Computed values

When Gd substituting for Zr in monoclinic ZrO2 (P21/c) (1 in 8) is calculated with DFT-PBEsol (remark: doubtful), the total spin moment per cell is 6.22 μ_B and the highest spin magnetic moment among all atomic sites is 6.758 μ_B.